We ran DFT-r2SCAN on SnAl$_{5}$Ba$_{5}$ (P-6m2) (r²SCAN geometry) and found that its ballistic conductance per area (across the (0001) plane) is 0.125 ×10¹⁵ S/m², its ballistic conductance per area (across the (10-10) plane) is 0.152 ×10¹⁵ S/m², its ballistic conductance per area (across the (11-20) plane) is 0.159 ×10¹⁵ S/m² and its ballistic conductance per area (across the (10-11) plane) is 0.161 ×10¹⁵ S/m². We ran r²SCAN+rVV10 on tetragonal P42/nmc HfO$_{2}$ with Sn substituting 6.25% of the cations (in-plane lattice fixed to the polar phase's (111) plane at 0% biaxial strain, most stable orientation of this phase, one Hf$_{30}$Sn$_{2}$O$_{64}$ special quasirandom structure) (remark: this method missed its lab check; the tetragonal cell is distorted, and is tetragonal only on average) and found that its mean static permittivity (at fixed strain) is 56.4, its static permittivity normal to the film (at fixed strain, with its fourfold axis at about 55° to the film's normal) is 60.2, its lowest principal static permittivity (at fixed strain) is 17.1, its middle principal static permittivity (at fixed strain) is 71.3 and its highest principal static permittivity (at fixed strain) is 80.7. When Os$_{4}$LaAs$_{12}$ (Im-3) (r²SCAN geometry) is calculated with DFT-PBEsol, the product ρλ of resistivity and mean free path (constant mean free path) is 30.7 ×10⁻¹⁶ Ω m². We ran harmonic transition-state theory on r²SCAN+rVV10//rev-vdW-DF2 on Hf(NH)Cl$_{3}$* dissociation into HfCl$_{3}$* and NH* on the Hf/N-terminated HfN(100) surface (remark: the same calculation in rev-vdW-DF2 missed its lab check on barriers; the program warned about an electronic state; only an estimate, as no saddle converged) and found that its log10 of the backward rate constant in s⁻¹ (300 °C, per site at unit coverages) is 8.7.